First-principles data

| Formula | Case | Theory | Result |
|---|---|---|---|
| CCCC(ads) on CoSi(100) with Co/Si termination | - | rev-vdW-DF2 | minimum adsorbate–surface C–Co distance 1.89 Å; minimum adsorbate–surface C–Si distance 1.84 Å; max. C-C bond length (adsorbate) 1.33 Å |
| CO/Co(0001), clean surface | not dissociated, surface concentration 1.19E14 cm-2 | r2SCAN+rVV10 | shortest C-Co bond length between adsorbate and surface 1.96 Å; largest adsorption-induced change in C-O bond length 0.052 Å |
| CNH(ads) on CoAl(110) with Al/Co termination | - | rev-vdW-DF2 | minimum adsorbate–surface C–Co distance 1.75 Å; minimum adsorbate–surface C–Al distance 2.50 Å; minimum adsorbate–surface N–Co distance 2.11 Å; C–N bond length in the adsorbate 1.26 Å; N–H bond length in the adsorbate 1.02 Å |
| CO$_2$ on clean CoSi$_2$(111) with a Si-Co-Si trilayer termination | not dissociated, surface concentration 0.91E14 cm-2 | r2SCAN+rVV10 | shortest C-Co bond length between adsorbate and surface 1.85 Å; shortest O-Si bond length between adsorbate and surface 1.80 Å; largest adsorption-induced change in C-O bond length 0.145 Å |